Simulation summary

| compound | symmetry | system | experiment | theory | remark | E_f [eV atom⁻¹] |
|---|---|---|---|---|---|---|
| C22H12S4 | P-1 | - | - | r2SCAN+D3(BJ) | - | 0.00 |
| cubic SnO2 | Pa-3 | - | SnO2 (tetragonal, P42/mnm): formation enthalpy = -580.7 kJ/mol (298 K) | RPA@r2SCAN | - | -1.84 |
| Cs2RuF6 | P-3m1 | - | - | GGA-PBEsol | - | -2.35 |
| PbCd3SSe3 | P3m1 | - | - | GGA-PBEsol | - | -0.48 |
| K2SrCd2Te4 | C2/m | - | - | mBEEF | doubtful: it includes the strain energy of another functional's geometry | -1.11 |
| SbGaO3 | R3m | - | - | LDA | doubtful: it includes the strain energy of another functional's geometry | -1.79 |
| In3Al2GaN5P | Cm | - | - | PET-OMat-S (machine-learned potential) | - | -0.29 |
| CsLiO2 | C2/c | - | - | SevenNet-l3i5 (machine-learned potential) | doubtful: it relaxed to a cell whose proportions differ from the given one's by over 8% | -1.16 |
| CaNi2Sb2 | P4/nmm | - | - | WC | doubtful: it includes the strain energy of another functional's geometry | -0.54 |
| Mn2CoNi3 | Cmmm | - | - | SevenNet-l3i5 (machine-learned potential) | - | -0.05 |
| Ru7PtNi2 | P3m1 | - | - | r²SCAN | - | 0.09 |
| Pb3CdSnTe5 | R-3m | R3m order with 14% unlike pairs | - | SCAN+rVV10 | doubtful: it includes the strain energy of another functional's geometry | -0.32 |